Task: estimate the WC result for neutral La<sub>i</sub> in LaAu<sub>10</sub>Ag<sub>2</sub> [P-1] (relative to the pure elements, supercell of 26 atoms) (remark: doubtful: it includes the strain energy of another functional's geometry).
Answer: E<sub>form</sub> 1.55 eV

Q: What does r²SCAN give for a neutral La vacancy (site 2 of 5) in MgLa14Bi [P4/mmm] (32-atom cell, from the pure elements)?
A: The E<sub>form</sub> is 1.38 eV.